Computed values

When C on N's site next to Mg on Al's site in wurtzite AlN (space group P63mc) (charge +1, spin 1/2, about C1 symmetry, nucleus: N with 4 Al at 1.85 to 1.90 Å, 3.09 Å from the atom with the most spin) is calculated with HSE06 (remark: this charge is never the stable one), the ¹⁴N Fermi contact hyperfine constant is 7.23 MHz, the dipolar hyperfine coupling T of ¹⁴N (A∥ = A_iso + 2T) is 2.24 MHz, the ¹⁴N quadrupole coupling constant e²qQ/h is -0.33 MHz, the quadrupolar asymmetry parameter η_Q is 0.52, the N↑ − N↓ in the atom's Voronoi cell is 0.041 electrons and the spin-up minus spin-down s occupation in the atom's PAW sphere is 0.003 electrons. We ran DD-PBE0 on HSE06 geometries on the complex formed by substitutional Sc on the Ga site and a N interstitial in hexagonal GaN (charge +1, spin 1, about Cs symmetry, nucleus: N with 4 Ga at 1.90 to 1.96 Å, 2.82 Å from the atom with the most spin, mean of 2 alike) and found that its ¹⁴N Fermi contact hyperfine constant is 3.55 MHz, its dipolar hyperfine coupling T of ¹⁴N (A∥ = A_iso + 2T) is 0.91 MHz and its N↑ − N↓ in the atom's Voronoi cell is 0.031 electrons. We ran DD-PBE0 on HSE06 geometries on the Ag interstitial in beta-Si3N4 (space group P6_3/m, no. 176) (charge -2, spin 1/2, about Cs symmetry, nucleus: N with 3 Si at 1.67 to 1.74 Å, 3.98 Å from the atom with the most spin) (remark: this charge is never the stable one) and found that its ¹⁴N Fermi contact hyperfine constant is 6.64 MHz, its dipolar hyperfine coupling T of ¹⁴N (A∥ = A_iso + 2T) is 0.53 MHz, its ¹⁴N quadrupole coupling constant e²qQ/h is -1.51 MHz and its N↑ − N↓ in the atom's Voronoi cell is 0.010 electrons. We ran PBEsol on HSE06 geometries on the complex formed by antisite N on the B sublattice and antisite N on the B sublattice in h-BN (at the measured lattice, charge -1, spin 1/2, about C1 symmetry, nucleus: N with 2 N at 1.42 Å, part of the defect and with the most spin) (remark: a lower, rearranged state exists) and found that its ¹⁴N Fermi contact hyperfine constant is 30.8 MHz, its dipolar hyperfine coupling T of ¹⁴N (A∥ = A_iso + 2T) is 27.9 MHz, its ¹⁴N quadrupole coupling constant e²qQ/h is 4.83 MHz and its N↑ − N↓ in the atom's Voronoi cell is 0.467 electrons.